First-principles data

Q: What does r²SCAN give for the (110) surface of La3AlBr3 in I4132 (remark: on (110), with the saddle 0.14 eV below the gas)?
A: The activation barrier Ea for dissociative adsorption of H2(g) calculated with the r2SCAN functional is 0 eV.

Q: What does r²SCAN give for the (0001) surface of Hf4Pb2C3 in R-3m (remark: on (0001), next to Pb)?
A: The activation barrier Ea for dissociative adsorption of H2(g) calculated with the r2SCAN functional is 1.62 eV, the transition-state (TS) energy for H2 splitting at the r2SCAN level is 1.62 eV and the E_ads(dissociated H2, adjacent fragments, r2SCAN) is 1.15 eV.

Task: estimate the r²SCAN result for a (130)-oriented CaIrO3 surface in Cmcm, no. 63 (remark: on (130), with the saddle 0.40 eV below the gas).
Answer: activation barrier Ea for dissociative adsorption of H2(g) calculated with the r2SCAN functional 0 eV

Task: estimate the r²SCAN result for the (100) surface of β-PbO in Pbcm (remark: on (100), nearest to O and Pb).
Answer: activation barrier Ea for dissociative adsorption of H2(g) calculated with the r2SCAN functional 1.3 eV and transition-state (TS) energy for H2 splitting at the r2SCAN level 1.30 eV

Q: What does r²SCAN give for a (011)-oriented RhCdSn surface in Fddd, no. 70 (remark: on (011), with the saddle 0.39 eV below the gas)?
A: The activation barrier Ea for dissociative adsorption of H2(g) calculated with the r2SCAN functional is 0 eV.

Task: estimate the r²SCAN result for the (0001) surface of Ti7Cd2Al2C4 in P-3m1 (remark: on (0001), next to Cd).
Answer: activation barrier Ea for dissociative adsorption of H2(g) calculated with the r2SCAN functional 1.09 eV, transition-state (TS) energy for H2 splitting at the r2SCAN level 1.09 eV and E_ads(dissociated H2, adjacent fragments, r2SCAN) 0.16 eV

Task: estimate the r²SCAN result for a (100)-oriented RbWO3 surface in Pm-3m, no. 221 (remark: on the WO2 side of (100), next to O and W).
Answer: activation barrier Ea for dissociative adsorption of H2(g) calculated with the r2SCAN functional 0.49 eV, dissociation barrier of adsorbed H2 (r2SCAN) 0.86 eV, transition-state (TS) energy for H2 splitting at the r2SCAN level 0.49 eV and E_ads(dissociated H2, adjacent fragments, r2SCAN) 0.08 eV

Q: What does r²SCAN give for a (100)-oriented perovskite SrIrO3 surface in Pnma, no. 62 (remark: on (100), nearest to Ir and O)?
A: The activation barrier Ea for dissociative adsorption of H2(g) calculated with the r2SCAN functional is 0.75 eV.

Task: estimate the r²SCAN result for the (0001) surface of Sc2Hf5Tl2Al2C4 in P-3m1 (remark: on the Sc side of (0001), nearest to Sc).
Answer: activation barrier Ea for dissociative adsorption of H2(g) calculated with the r2SCAN functional 0.16 eV and transition-state (TS) energy for H2 splitting at the r2SCAN level 0.16 eV

Task: estimate the r²SCAN result for a (0001)-oriented Hf5Hg3N3 surface in R3m, no. 160 (remark: on the second side of (0001), next to Hg).
Answer: activation barrier Ea for dissociative adsorption of H2(g) calculated with the r2SCAN functional 1.04 eV, E_ads(dissociated H2, adjacent fragments, r2SCAN) 0.44 eV and transition-state (TS) energy for H2 splitting at the r2SCAN level 1.04 eV

Task: estimate the r²SCAN result for a (001)-oriented LaSb3S6 surface in P21/m, no. 11 (remark: on (001), next to S and Sb).
Answer: activation barrier Ea for dissociative adsorption of H2(g) calculated with the r2SCAN functional 1.46 eV and transition-state (TS) energy for H2 splitting at the r2SCAN level 1.46 eV

Task: estimate the r²SCAN result for a (131)-oriented LiNi4CrO6 surface in C2/m, no. 12 (remark: on (131), next to Ni and O).
Answer: activation barrier Ea for dissociative adsorption of H2(g) calculated with the r2SCAN functional 0.53 eV, dissociation barrier of adsorbed H2 (r2SCAN) 0.69 eV, transition-state (TS) energy for H2 splitting at the r2SCAN level 0.53 eV and E_ads(dissociated H2, adjacent fragments, r2SCAN) 0.42 eV

Task: estimate the r²SCAN result for the (110) surface of λ-Ta2O5 in Pbam (remark: on (110), next to O and Ta).
Answer: activation barrier Ea for dissociative adsorption of H2(g) calculated with the r2SCAN functional 0.61 eV, dissociation barrier of adsorbed H2 (r2SCAN) 0.77 eV, transition-state (TS) energy for H2 splitting at the r2SCAN level 0.61 eV and E_ads(dissociated H2, adjacent fragments, r2SCAN) 0.26 eV

Task: estimate the r²SCAN result for the (0001) surface of Zr6Hg6C5 in P-3m1 (remark: on (0001), next to Hg).
Answer: activation barrier Ea for dissociative adsorption of H2(g) calculated with the r2SCAN functional 1.82 eV, E_ads(dissociated H2, adjacent fragments, r2SCAN) 1.44 eV and transition-state (TS) energy for H2 splitting at the r2SCAN level 1.82 eV

Task: estimate the r²SCAN result for a (0001)-oriented InTaS2 surface in P-6m2, no. 187 (remark: on (0001), next to In).
Answer: activation barrier Ea for dissociative adsorption of H2(g) calculated with the r2SCAN functional 1.65 eV, transition-state (TS) energy for H2 splitting at the r2SCAN level 1.65 eV and E_ads(dissociated H2, adjacent fragments, r2SCAN) 1.28 eV

Task: estimate the r²SCAN result for the (001) surface of BiSc2O2 in I4/mmm (remark: on (001), next to Bi and Sc).
Answer: activation barrier Ea for dissociative adsorption of H2(g) calculated with the r2SCAN functional 0.59 eV, dissociation barrier of adsorbed H2 (r2SCAN) 0.68 eV and transition-state (TS) energy for H2 splitting at the r2SCAN level 0.59 eV